Formula & Case & Method & Remark & Ground-state partial charge on N from Bader analysis [e] & q_Bader(N) with the core hole (hole charge included) [e] \\
\hline
a-Si3N4 with 4.3 NH2 sites and 4.3 NH sites per nm² of surface & surface N atom (bonded to 2 H and Si, and to Hf of the adsorbate; 0.1 Å above the adsorbate-free surface's top heavy atom) beside reacted HfI4 (split into HfI3 (on N) and I (on Si)), θ = 0.86 nm⁻² & r2SCAN on r2SCAN+rVV10 geometries & one small patch, and a learned potential made the glass; the surface is metastable, as it has a lower form; other products may be lower & -1.66 & -1.47 \\